DFT results

HfTaNbC3(0 1 0) slab in Imm2, t_film = 9.0 Å by WC => DOS near E_F (about ±0.2 eV) 0.237 states/eV per atom
CaMg2Bi2, (11-20) film, about 10 Å thick by DFT (PBE) => IP 4.12 eV
tetragonal MgF2(0 0 1) slab, t_film = 4.6 Å by DFT (PBEsol) => IP 7.53 eV
K2HCl(11-20) slab in R-3m, t_film = 4.3 Å by vdW-DF2 (remark: doubtful: it includes the strain energy of another functional's geometry) => specific surface energy 0.31 J/m^2
SnPb2GeSe4 in P4/mmm by DFT (PBEsol) => ΔE_f -0.39 eV/atom
Heusler Ru2FeSn by r2SCAN meta-GGA => net spin moment 1.09 μ_B/atom; vs measured: saturation moment per atom 0.825 μB (Heusler, 77 K, in a field of 7 kOe)
high-temperature clinoenstatite (MgSiO3) in C2/c by DFT (PBEsol) => ΔE_f -2.91 eV/atom; vs measured: MgSiO3 (enstatite, Pbca): formation enthalpy -1550 kJ/mol (298 K)
InI(0 1 0) slab in Cmcm, t_film = 6.2 Å by r2SCAN meta-GGA => computed E_gap 2.54 eV